We ran r²SCAN+rVV10 on BaPbCoGe2 (space group I4mm) and found that its V/N is 22 Å^3/atom.
When Hg3Be5S7Se (space group P3m1) (+0.8% biaxial strain in the (10-10) plane) is calculated with PET-MAD-S 1.6+D3(BJ) (machine-learned potential), the V/N is 18 Å^3/atom.